{"formula": "potassium calcium hydride K3CaH5", "sg": "No. 127", "case": "ion: H, by: vacancy", "xc": "the learned potential PET-MAD (on structures that it relaxed and DFT didn't)", "MLIP energy barrier for hydrogen migration via the vacancy mechanism [eV]": 0.25, "MLIP migration energy for three-dimensional vacancy-mediated H diffusion [eV]": 0.61}
{"formula": "magnesium iron hydride Mg2FeH6", "sg": "No. 225", "case": "ion: H, by: vacancy", "xc": "the learned potential PET-MAD (on structures that it relaxed and DFT didn't)", "MLIP energy barrier for hydrogen migration via the vacancy mechanism [eV]": 0.62, "MLIP migration energy for three-dimensional vacancy-mediated H diffusion [eV]": 0.62}